DFT results

With r2SCAN-D4//ωB97X-D3(BJ), we obtain for ZrH⁻ formation by electron attachment to gas-phase ZrH2 with loss of a neutral hydrogen atom (remark: not checked against measurements) a thermochemical threshold at 0 K of 2.26 eV.

Calculations on O-atom loss on electron ionization of gaseous ReOCl3 (products: ReCl3⁺ + O + 2 e⁻) with r2SCAN-D4//ωB97X-D3(BJ) (remark: not checked against measurements) yield a thermochemical threshold at 0 K of 14.66 eV.

With B2GP-PLYP-D3(BJ)//ωB97X-D3(BJ), we obtain for the gas-phase dissociative ionization e⁻ + W(CO)5(NCMe) → W(CO)4(NCMe)⁺ + CO + 2 e⁻ (NCMe: acetonitrile) (remark: not checked against measurements) a thermochemical threshold at 0 K of 9.21 eV.

With ωB97M-V//ωB97X-D3(BJ), we obtain for BiCl⁻ formation by electron attachment to gas-phase BiOCl with loss of a neutral oxygen atom (remark: not checked against measurements) a thermochemical threshold at 0 K of 1.53 eV.